A neutral Hf-on-Y antisite in YHfCo4 in F-43m (24-atom cell) was studied in MS-PBEl, where its DOS near E_F (about ±0.4 eV) equals 0.635 states/eV per atom, its spin polarization around the Fermi energy equals -5.42 %, its net magnetic moment of the simulation cell (spin only) equals 14.42 μB and its max. atomic spin moment m_s equals 1.168 μB.
Within r2SCAN+rVV10, a neutral Ru-on-Co antisite in CrRu2Co in P4/mmm (32-atom cell) (remark: doubtful) is found to have a DOS near E_F (about ±0.4 eV) of 0.960 states/eV per atom, a spin polarization around the Fermi energy of -20.41 %, a net magnetic moment of the simulation cell (spin only) of 2.34 μB and a max. atomic spin moment m_s of 2.565 μB.